| crystal | symmetry | system | functional | energy difference ΔE with respect to the unstrained lattice [meV/atom] | uniaxial stress (tension positive) [GPa] |
|---|---|---|---|---|---|
| TiNiGe | Pnma | ε_[010] = +1%, uniaxial | DFT-r2SCAN | 0.786 | 1.851 |